[DFT (PBEsol)] RhCo (P6_3/mmc): energy of formation = 0.09 eV per atom
[DFT-LDA] SnPtS2Se2 (Pm), free-standing 2D crystal, 1 monolayer: energy of formation = -0.40 eV per atom
[DFT-LDA] GaScAl2O6 (R3) (remark: doubtful: it includes the strain energy of another functional's geometry): energy of formation = -3.26 eV per atom
[SCAN] W2TiMoSi8 (P-1) (remark: doubtful: it includes the strain energy of another functional's geometry): energy of formation = -0.33 eV per atom
[MACE-MPA-0 (machine-learned potential)] NbWTe2S2, free-standing 2D crystal: energy of formation = -0.60 eV per atom
[PET-OMat-S (machine-learned potential)] NiPt2Fe3 (C2/m): energy of formation = -0.10 eV per atom
[DFT (PBE)] Ru2CoNi (Pmmm) (remark: doubtful: it includes the strain energy of another functional's geometry): energy of formation = 0.19 eV per atom
[DFT (PBE)] thortveitite-type cadmium pyrovanadate: energy of formation = -1.97 eV per atom
[optB88-vdW] TaSnSe2S2 (Pm) (remark: doubtful: it includes the strain energy of another functional's geometry): energy of formation = -0.68 eV per atom
[PET-MAD-S 1.6 (machine-learned potential)] TaSSe (P2_1/m) (remark: doubtful: it includes the strain energy of another functional's geometry): energy of formation = -1.04 eV per atom
[MACE-MPA-0 (machine-learned potential)] Pt3PdBi3Sb5 (P1): energy of formation = -0.36 eV per atom
[r2SCAN meta-GGA] NbVO5 (Cm): energy of formation = -2.65 eV per atom
[revTPSS] α-CsSnI3 (Pm-3m) (remark: doubtful: it includes the strain energy of another functional's geometry): energy of formation = -1.08 eV per atom
[rev-vdW-DF2] MoTeSe (C2/m), free-standing 2D crystal, 1 monolayer: energy of formation = -0.38 eV per atom
[DFT (PBEsol)] ordered Sn0.5Si0.5O2 (C222_1) (remark: doubtful: it includes the strain energy of another functional's geometry): energy of formation = -2.12 eV per atom
[DFT (PBE)] HfSnO4 (C2/m): energy of formation = -2.58 eV per atom
[DFT-LDA] LaSO (Cmce) (remark: doubtful: it includes the strain energy of another functional's geometry): energy of formation = -2.87 eV per atom
[DFT (PBEsol)] Zr2Ti2NbN5 (Immm): energy of formation = -1.78 eV per atom
[r2SCAN+rVV10] NiAgCu2 (I-4m2) (remark: doubtful: it includes the strain energy of another functional's geometry): energy of formation = 0.16 eV per atom
[DFT (PBE)] Fe4Pt4NiPd3 (P1): energy of formation = -0.13 eV per atom
[PET-MAD-S 1.6 (machine-learned potential)] ZrPbH3 (Cmcm): energy of formation = -0.16 eV per atom
[DFT (PBEsol)] Ti3W3Al2C4 (P-3m1) (remark: doubtful: it includes the strain energy of another functional's geometry): energy of formation = -0.56 eV per atom
[r2SCAN meta-GGA] Co2PdNiGe4 (Pm): energy of formation = -0.20 eV per atom
[PET-OMAD-S (machine-learned potential)] Ta2TiVC4 (C2/m): energy of formation = -0.73 eV per atom